Calculated properties

Crystal & Space group & Case & Theory & Remark & Formation energy E$_f$ [eV] \\
\hline
palladium silver fluoride PdAgF$_4$ & P2$_1$/c, #14 & neutral native palladium interstitial (Pd$_\text{i}$), 24-atom cell, from the pure elements & r2SCAN-L & doubtful: it includes the strain energy of another functional's geometry & 1.33 \\
ZrTi7C4 & Pm & neutral Ti vacancy (site 3 of 5), 36-atom cell, from the pure elements & DFT (r2SCAN) & - & 4.44 \\
strontium nickel tin antimonide Sr$_2$Ni$_4$SnSb$_3$ & P$\bar{4}$m2, #115 & neutral antisite tin on the nickel sublattice (Sn$_\text{Ni}$) (site 1 of 3), 30-atom cell, from the pure elements & DFT-PBEsol & - & 1.29 \\
Sc$_2$Te$_3$ (scandium sesquitelluride) & P$\bar{1}$, #2 & neutral tellurium-site vacancy (V$_\text{Te}$) (site 3 of 6), 40-atom cell, Sc-rich & MACE-MPA-0 (machine-learned potential) & - & 0.12 \\
Pb2CoTeO6 & C2/m & neutral O vacancy (site 1 of 2), 30-atom cell, from the pure elements & DFT (r2SCAN) & - & 2.67 \\
zinc tin selenide Zn$_2$SnSe$_4$ & P$\bar{4}$2m, #111 & neutral native zinc interstitial (Zn$_\text{i}$), 28-atom cell, from the pure elements & LAK & doubtful: it includes the strain energy of another functional's geometry & 0.68 \\
V$_{10}$Si$_6$C & P$\bar{3}$1m, #162 & neutral vanadium-site vacancy (v$_\text{V}$) (site 1 of 3), 34-atom cell, from the pure elements & DFT (r2SCAN) & - & 2.20 \\
YPd6Ga4 & P-6m2 & neutral Y-on-Pd antisite (4-fold site), 33-atom cell, from the pure elements & hybrid DFT (HSE06) & doubtful: it includes the strain energy of another functional's geometry & 1.80 \\
intermetallic MgPt$_5$Sn & P4/mmm, #123 & neutral antisite magnesium on the platinum sublattice (Mg$_\text{Pt}$) (12-fold site), 28-atom cell, from the pure elements & TM & doubtful: it includes the strain energy of another functional's geometry & -0.98 \\
magnesium scandium tin nitride MgSc$_2$SnN$_4$ & Pmm2, #25 & neutral nitrogen-site vacancy (V$_\text{N}$) (next to 2 Mg, 2 Sc and 1 Sn), 32-atom cell, from the pure elements & DFT-PBEsol & - & 1.86 \\
rubidium lead bromide RbPb$_2$Br$_5$ & I4/mcm, #140 & neutral fluorine interstitial defect (F$_\text{i}$), 32-atom cell, from the pure elements & PBEsol+D3(BJ) & doubtful: it includes the strain energy of another functional's geometry & -1.00 \\
cobalt nickel sulfide CoNi$_5$S$_8$ & I$\bar{4}$m2, #119 & neutral native sulfur interstitial (S$_\text{i}$), 28-atom cell, from the pure elements & hybrid DFT (HSE06) & doubtful: it includes the strain energy of another functional's geometry & 3.05 \\